Computed values

- Sr₂Ru₄Si₃Ge in Amm2, No. 38: DFT-r2SCAN average DOS within approximately ±0.2 eV of the Fermi level 0.364 states/eV per atom
- nickel palladium phosphide (NiPdP) in P-62m, No. 189: DFT-HSE06 average DOS within approximately ±0.2 eV of the Fermi level 0.407 states/eV per atom
- AuGeAs₂ in C2/m, No. 12, -0.75% biaxial strain in the (010) plane: optB88-vdW average DOS within approximately ±0.2 eV of the Fermi level 0.348 states/eV per atom, mean magnitude of the group velocity on the Fermi surface 8.687 10⁵ m/s
- barium lanthanum gold arsenide (BaLaAu₂As₂) in P-3m1, No. 164: DFT-PBEsol average DOS within approximately ±0.2 eV of the Fermi level 0.479 states/eV per atom, G_Hill 35.26 GPa, Young's modulus (Voigt–Reuss–Hill average) 91.13 GPa, C11 141.2 GPa, C12 58.07 GPa, C13 47.91 GPa
- ordered Pt₃In₀.₅Al₀.₅ in P4/mmm, No. 123: HISS+SOC average DOS within approximately ±0.2 eV of the Fermi level 0.487 states/eV per atom
- lanthanum nitride (LaN₂) in I4/mmm, No. 139: DFT (LDA) average DOS within approximately ±0.2 eV of the Fermi level 0.641 states/eV per atom, mean magnitude of the group velocity on the Fermi surface 4.732 10⁵ m/s
- titanium silicide (Ti₃Si₄) in I4/mmm, No. 139: DFT-PBEsol average DOS within approximately ±0.2 eV of the Fermi level 0.934 states/eV per atom
- vanadium gallium carbide (V₂GaC) in R3m, No. 160: DFT-PBEsol average DOS within approximately ±0.2 eV of the Fermi level 0.519 states/eV per atom, mean magnitude of the group velocity on the Fermi surface 3.277 10⁵ m/s, G_Hill 136.8 GPa, Young's modulus (Voigt–Reuss–Hill average) 331.5 GPa, C11 369.5 GPa, C12 83.52 GPa
- Ta-V-W compound TaV₄W in F-43m, No. 216: DFT-r2SCAN average DOS within approximately ±0.2 eV of the Fermi level 0.320 states/eV per atom, intraband plasma frequency ωp (isotropic average) 3.397 eV, ρ × λ (directional average) 24.06 10⁻¹⁶ Ω m²
- cobalt manganese antimonide (Co₂MnSb) in Fm-3m, No. 225, on the lattice of Co2MnGa: DFT-HSE06 average DOS within approximately ±0.2 eV of the Fermi level 0.235 states/eV per atom, spin polarization around the Fermi energy 24.98 %, largest on-site spin moment 3.887 Bohr magnetons
- iron gallium silicide (FeGa₂Si) in P6₃/mmc, No. 194, -3.6% biaxial strain in the (0001) plane: DFT-HSE06 average DOS within approximately ±0.2 eV of the Fermi level 0.277 states/eV per atom, energy relative to the unstrained structure 48.38 meV/atom, average in-plane normal stress (+ tensile, − compressive) -17.51 GPa
- molybdenum aluminum oxide (MoAlO₄) in Cmmm, No. 65: DFT-r2SCAN average DOS within approximately ±0.2 eV of the Fermi level 0.212 states/eV per atom, intraband plasma frequency ωp (isotropic average) 2.504 eV, ρ × λ (directional average) 34.63 10⁻¹⁶ Ω m²
- rock-salt scandium mononitride, +4.5% uniaxial strain along [111], other dimensions held: WC average DOS within approximately ±0.2 eV of the Fermi level 0.027 states/eV per atom
- tantalum niobium tungsten carbide (TaNb₃W₂C₃) in P3m1, No. 156: OFR2 average DOS within approximately ±0.2 eV of the Fermi level 0.384 states/eV per atom
- VZrCN in R-3m, No. 166: DFT-HSE06 average DOS within approximately ±0.2 eV of the Fermi level 0.340 states/eV per atom
- lanthanum platinum aluminum boride (LaPt₂Al₂B) in P4/mmm, No. 123: DFT-r2SCAN average DOS within approximately ±0.2 eV of the Fermi level 0.541 states/eV per atom, intraband plasma frequency ωp (isotropic average) 4.602 eV, in-plane Drude plasma frequency 5.178 eV, Drude plasma energy ħω_p along the c axis 3.149 eV, ρ × λ (directional average) 13.38 10⁻¹⁶ Ω m², product of resistivity and electron mean free path in the ab plane 10.94 10⁻¹⁶ Ω m²
- Ru-Ag-Cu compound Ru₂AgCu₃ in Amm2, No. 38, at 6 GPa: BEEF-vdW average DOS within approximately ±0.2 eV of the Fermi level 1.210 states/eV per atom
- Hf-Ag compound Hf₅Ag in P4/mmm, No. 123: TM average DOS within approximately ±0.2 eV of the Fermi level 1.032 states/eV per atom
- calcium cobalt silicide (CaCo₂Si₂) in I4/mmm, No. 139, +3% uniaxial strain along [110]: BEEF-vdW average DOS within approximately ±0.2 eV of the Fermi level 0.544 states/eV per atom, energy relative to the unstrained structure 8.636 meV/atom, uniaxial stress σ (positive in tension) 5.675 GPa
- Pd-Zn compound PdZn₃ in P6₃/mmc, No. 194: DFT (LDA) average DOS within approximately ±0.2 eV of the Fermi level 0.291 states/eV per atom
- MoAs2 in C2/m, +1.6% biaxial strain in the (001) plane: DFT (LDA) average DOS within approximately ±0.2 eV of the Fermi level 0.415 states/eV per atom
- V-Pd compound V₂Pd in P4/nmm, No. 129, at 2 GPa: DFT (LDA) average DOS within approximately ±0.2 eV of the Fermi level 0.846 states/eV per atom
- Mg3Au2Ag in P4/mmm: PBEsol+SOC average DOS within approximately ±0.2 eV of the Fermi level 0.291 states/eV per atom
- Mg6Al2N in Fm-3m: r2SCAN+D4 average DOS within approximately ±0.2 eV of the Fermi level 0.411 states/eV per atom